DFT results

r2SCAN+rVV10 run on SiCl4 adsorbed on amorphous HfO2 with 6.7 F per nm², associative (non-dissociative) adsorption at 0.84 nm⁻² (remark: one small patch, and a learned potential made the glass; the surface is metastable, as it has a lower form; at best metastable, as a reacted form is lower in r2SCAN+rVV10) finished: shortest bond length between an Cl atom of the adsorbate and an Hf atom of the surface = 3.03 Å, largest Δr(Si–Cl) upon adsorption = 0.040 Å
rev-vdW-DF2 run on SiH2Cl2/HfSi(210) (Si termination, lattice parameters b < c < a) finished: closest Cl(ads)–Hf(surf) contact = 2.54 Å, closest Si(ads)–Hf(surf) contact = 2.62 Å, closest H(ads)–Hf(surf) contact = 1.96 Å, longest Cl-Si bond length in the adsorbate = 2.41 Å, longest Si-H bond length in the adsorbate = 1.66 Å